DFT results

Q: What does CHGNet 0.3.0 (machine-learned potential) give for AlAsO4 [No. 13] (remark: without LO-TO splitting)?
A: The highest phonon wavenumber at q = 0 (without LO–TO splitting) is 777 cm^-1.

Q: What does DFT-LDA give for SiH3Br [No. 36] (under an applied pressure of 3 GPa) (remark: doubtful: it relaxed to a cell whose proportions differ from the given one's by over 8%; without LO-TO splitting)?
A: The highest phonon wavenumber at q = 0 (without LO–TO splitting) is 2228 cm^-1.